Calculated properties

Y4HgS2 (space group Cmcm); DFT (r2SCAN); ρ 5.94 g/cm^3; energy above the convex hull of competing phases -3 meV atom⁻¹; cohesive energy (E_coh) 4.79 eV per atom; D(EF) 0.65 per eV per atom
Nb3Pd (space group Pm-3n); DFT (r2SCAN); volume per atom 17 Å3/atom